Computed values

Task: estimate the GGA-PBE result for In₄CN₃ (Pm3̄m, cubic).
Answer: near-Fermi-level density of states (DOS, window half-width ≈ 0.2 eV) 0.327 states/eV per atom

Task: estimate the SCAN result for Ba₃HfZr₂O₉ (P4/mmm, tetragonal).
Answer: CBM effective mass 0.52 m₀

Task: estimate the GGA-PBEsol result for GeSi₂N₄ (P2₁/m, monoclinic) ((001) plane strained biaxially by +3%) (remark: doubtful).
Answer: E(ε) − E(0) 24.38 meV per atom

Q: What does GGA-PBEsol give for Bi₂InGaO₆ (P6̄m2, hexagonal)?
A: The calculated minimum direct band gap is 1.819 eV.

Task: estimate the GGA-PBE result for B2 cobalt aluminide (Pm3̄m, cubic).
Answer: average volume per atom 11.7 Å^3/atom

Task: estimate the TPSS result for Sc₂GaAlO₆ (P6̄m2, hexagonal).
Answer: calculated band gap 3.40 eV

Task: estimate the GFN1-xTB (tight binding) result for a 2D slab of TiS₂ (titanium disulfide) (remark: without LO-TO splitting).
Answer: highest optical phonon frequency at Γ 307 1/cm

Task: estimate the r²SCAN result for ZnIn₂SiO₆ (P4/mmm, tetragonal).
Answer: average volume per atom 10.2 Å^3/atom